Simulation summary

Cr2WMoC4 (Pmm2), Co substituting for Cr (site 2 of 2), 1 in 8
functional: DFT-PBEsol
average DOS within approximately ±0.4 eV of the Fermi level: 0.341 states/eV per atom

Nb<sub>2</sub>AlC MAX phase (P6<sub>3</sub>/mmc), Mg<sub>Al</sub> defect, site fraction 1/8
functional: DFT-HSE06
average DOS within approximately ±0.4 eV of the Fermi level: 0.303 states/eV per atom